DFT results

Compound & Symmetry & Case & experimental value & Functional & Remark & Result \\
\hline
BaIn4Bi2 & C2/m & - & - & PET-OMAD-S (machine-learned potential) & doubtful: it relaxed to a cell whose proportions differ from the given one's by over 8% & lowest q = 0 optical phonon frequency ν$_{opt}$ (minus sign if imaginary) 32.28 cm-1 \\
InScLuF$_{7}$ & Amm2 & - & - & r2SCAN & - & ⟨ε$_{∞}$⟩ 2.714; long-wavelength index of refraction (isotropic average) 1.647 \\
Al2Si2SO5 & Cm & - & - & PBEsol & - & ⟨ε$_{∞}$⟩ 3.941; long-wavelength index of refraction (isotropic average) 1.985 \\
Ti4Al & I4/m & - & - & WC & - & electronic DOS in a window of about ±0.2 eV centered on the Fermi energy 1.357 states/eV per atom \\
w-aluminum nitride & - & - & band gap 6.2 eV (2H, direct) & HSE06 & - & theoretical direct band gap 5.633 eV \\
In$_{2}$AgAsS$_{2}$ & I$\bar{4}$m2 & at 4 GPa & - & GW (G0W0@HSE06) & - & theoretical direct band gap 1.046 eV \\
TlRbCs$_{2}$F$_{4}$ & P2/m & - & - & PBEsol+D3(BJ) & doubtful & hole effective mass m$_{h}$* harmonically averaged over directions 1.391 m_e \\
Fe6Ga3Al2V & Immm & - & - & PBEsol & - & mixing enthalpy with respect to Fm$\bar{3}$m Fe$_{2}$GaAl and Fm$\bar{3}$m Fe$_{2}$GaV 2.872 meV per atom; Poisson's ratio (Voigt–Reuss–Hill average) 0.278; longitudinal sound velocity v$_{l}$ (polycrystalline) 6.728 km s⁻¹; transverse elastic wave velocity in the polycrystal 3.729 km s⁻¹; Debye temperature from elastic constants 549.0 K \\